Computed values

We ran DFT (r2SCAN) on the (122) twin boundary in monoclinic HfO$_2$ (remark: from thin grains and few k-points, so it can be tenths of an eV off) and found that its highest occupied state energy referenced to the bulk valence-band maximum is 0.06 eV and its lowest unoccupied level relative to the bulk CBM is 0.03 eV. We ran DFT (PBEsol) on the Σ83 (735)[11-2] symmetric tilt grain boundary in diamond-cubic Si (remark: from thin grains and few k-points, so it can be tenths of an eV off) and found that its highest occupied state energy referenced to the bulk valence-band maximum is -0.10 eV and its lowest unoccupied level relative to the bulk CBM is 0.21 eV.